Simulation summary

With WC, we obtain for orthorhombic BMgRh3 (Amm2) a N(E) within ~0.4 eV of EF of 0.657 states/eV per atom.
Calculations on ScTe (P63/mmc) with rev-vdW-DF2 yield a N(E) within ~0.4 eV of EF of 0.703 states/eV per atom.
With r2SCAN meta-GGA, we obtain for monoclinic Pd3PtTe8 (C2/m) a N(E) within ~0.4 eV of EF of 0.429 states/eV per atom.
Calculations on a neutral Cu-on-Sn antisite defect in tetragonal CuPd2Sn (P4/mmm) (supercell of 32 atoms) with r2SCAN meta-GGA yield a N(E) within ~0.4 eV of EF of 0.386 states/eV per atom.
With r2SCAN+rVV10, we obtain for a neutral vacancy on the Al sublattice (next to 6 Al, 4 Ni and 4 Pt) in tetragonal Al4Ni2PtRu (P4mm) (supercell of 32 atoms) a N(E) within ~0.4 eV of EF of 0.363 states/eV per atom.
Calculations on Hf substituting for Ta in TaW2Mo (P4/mmm) (1 in 8) with HSE06 hybrid DFT yield a N(E) within ~0.4 eV of EF of 0.354 states/eV per atom.
Calculations on a Sb-on-Ge substitution (6-fold site) in monoclinic Ca3Ge4Mg4 (C2/m) (1-in-12 replacement) with r2SCAN meta-GGA yield a N(E) within ~0.4 eV of EF of 0.152 states/eV per atom.
With r2SCAN+D3(BJ), we obtain for monoclinic Hf2Se10Ti2V (C2/m) a N(E) within ~0.4 eV of EF of 0.293 states/eV per atom, a degree of spin polarisation around EF of 51.52 % and a highest spin moment of any atom of 1.467 μ_B.
With optB88-vdW, we obtain for tetragonal Ag2Pd5Te (I4mm) a N(E) within ~0.4 eV of EF of 0.489 states/eV per atom.
With HSE06 hybrid DFT, we obtain for orthorhombic PtW (Amm2) a N(E) within ~0.4 eV of EF of 0.404 states/eV per atom.
With r2SCAN+SOC, we obtain for a neutral vacancy on the Al sublattice in tetragonal AlPd3 (I4/mcm) (supercell of 32 atoms) a N(E) within ~0.4 eV of EF of 0.604 states/eV per atom.
Calculations on cubic CaScZn4 (F-43m) with r2SCAN+D3(BJ)+SOC yield a N(E) within ~0.4 eV of EF of 0.467 states/eV per atom.
With r2SCAN+SOC, we obtain for a Ni-on-Ag substitution in L12 Ag3In (8.33% Ni substitution) a N(E) within ~0.4 eV of EF of 0.334 states/eV per atom.
With r2SCAN+rVV10, we obtain for an Al-on-Ni substitution in L12 Ni3Si (1-in-24 replacement) a N(E) within ~0.4 eV of EF of 0.477 states/eV per atom.
Calculations on orthorhombic La2PdSi3 (Fmmm) with r2SCAN meta-GGA yield a N(E) within ~0.4 eV of EF of 0.435 states/eV per atom.
With GGA-PBEsol, we obtain for CoFe3PtNi3 (Cm) a N(E) within ~0.4 eV of EF of 1.029 states/eV per atom, a degree of spin polarisation around EF of -46.95 % and a highest spin moment of any atom of 2.707 μ_B.
With GGA-PBEsol, we obtain for a neutral vacancy on the Sr sublattice in tetragonal Ni3PdSn4Sr2 (P-4m2) (supercell of 30 atoms) a N(E) within ~0.4 eV of EF of 0.630 states/eV per atom.
With DFT-LDA, we obtain for a neutral vacancy on the Hf sublattice in cubic Fe4HfPt (F-43m) (supercell of 24 atoms) a N(E) within ~0.4 eV of EF of 1.146 states/eV per atom, a degree of spin polarisation around EF of -18.92 % and a highest spin moment of any atom of 2.073 μ_B.
Calculations on a Sn-on-Ti substitution (site 3 of 3) in rhombohedral Ga2N3Ti5 (R-3m) (5% Sn substitution) with OFR2 yield a N(E) within ~0.4 eV of EF of 0.454 states/eV per atom.
With r2SCAN meta-GGA, we obtain for a neutral H interstitial in Ti3TaC2N2 (R-3m) (32-atom cell) a N(E) within ~0.4 eV of EF of 0.345 states/eV per atom.
Calculations on a neutral vacancy on the In sublattice (next to 3 N and 1 P) in monoclinic Al2In4N3P3 (Cm) (supercell of 36 atoms) with r2SCAN meta-GGA yield a N(E) within ~0.4 eV of EF of 0.246 states/eV per atom.
Calculations on orthorhombic Nb3Se8V (Imm2) with rVV10 yield a N(E) within ~0.4 eV of EF of 0.533 states/eV per atom, a degree of spin polarisation around EF of -13.73 %, a highest spin moment of any atom of 1.188 μ_B and a mixing energy relative to NbSe2 and VSe2 in the P63/mmc structure of 2.097 meV per atom.
Calculations on SrIr2Si2 (Fmmm) with GGA-PBEsol (remark: doubtful: it relaxed to a cell whose proportions differ from the given one's by over 8%) yield a N(E) within ~0.4 eV of EF of 0.289 states/eV per atom.
With r2SCAN meta-GGA, we obtain for a neutral Pd-on-Si antisite defect (site 1 of 3) in tetragonal PdPt3Si4Sr2 (P-4m2) (supercell of 30 atoms) a N(E) within ~0.4 eV of EF of 0.480 states/eV per atom.